DFT results

bare Mo(110), reaction Hf(NMe2)4 → C8H23HfN4* + H* (by C-H scission; Hf(NMe2)4 = tetrakis(dimethylamido)hafnium) at a full inhibitor layer of (dimethylamino)trimethylsilane (bound by SiMe3(NMe2) → SiC5H14N* + ½ H2; 2.0 per nm²), 1.54 nm² cell / rev-vdW-DF2//r²SCAN+rVV10 (remark: not checked against measurements; an unconfirmed saddle; the inhibitors move aside, over an unknown barrier) / ΔE‡ relative to the separated reactants 0.63 eV / ΔE‡ (from the adsorbed state) 1.13 eV / ΔE_TS, inhibited minus uninhibited surface, each at its best site 3.45 eV
bare Cu(111), reaction HfCp(NMe2)3 → Hf(C5H5)(NMe2)2* + NMe2* (HfCp(NMe2)3 = (cyclopentadienyl)tris(dimethylamido)hafnium) at a full inhibitor layer of pivalic acid (bound by tBuCOOH → C5H9O2* + ½ H2; 3.4 per nm²), 1.48 nm² cell / r²SCAN+rVV10 (remark: not checked against measurements; a structure isn't fully relaxed; from a constrained structure, not a true saddle; the inhibitors move aside, over an unknown barrier) / ΔE‡ relative to the separated reactants 3.11 eV / ΔE‡ (from the adsorbed state) 3.73 eV / ΔE_TS, inhibited minus uninhibited surface, each at its best site 3.88 eV
amorphous Si3N4 with 4.3 NH2 and 4.3 NH per nm², reaction Mo(CO)6 → MoC6O6(NH2)* (in which the surface's Si-N bond parts, with what it took from the surface in brackets) at a full inhibitor layer of HCOOH (bound by HCOOH + NH2* → CHO2* + NH3; 4.3 per nm²), less one molecule per cell,, 1.16 nm² cell / optB88-vdW//r²SCAN+rVV10 (remark: not checked against measurements; an unconfirmed saddle; its edge-sharing tetrahedra may be unusually reactive; one patch of a glass that a learned potential made; the slab has a lower form) / ΔE‡ relative to the separated reactants 0.61 eV / ΔE‡ (from the adsorbed state) 1.38 eV / ΔE_TS, inhibited minus uninhibited surface, each at its best site -0.29 eV
non-crystalline Al₂O₃ with 7.2 surface OH groups per square nanometer, reaction Ru(tmm)(CO)3 → Ru(tmm)(CO)2* + CO (Ru(tmm)(CO)3 = tricarbonyl(trimethylenemethane)ruthenium) at a full inhibitor layer of acetic acid (bound by AcOH + OH* → C2H3O2* + H2O; 5.4 per nm²), simulation cell cross-section 1.11 nm² / rev-vdW-DF2//r²SCAN+rVV10 (remark: not checked against measurements; a higher saddle may lie on the way; a surface atom is drawn up, over an unknown barrier; an unconfirmed saddle; one patch of a glass that a learned potential made; the reference layer relaxed to a lower form; the slab has a lower form) / ΔE‡ relative to the separated reactants 2.62 eV / ΔE‡ (from the adsorbed state) 3.05 eV / ΔE_TS, inhibited minus uninhibited surface, each at its best site 1.75 eV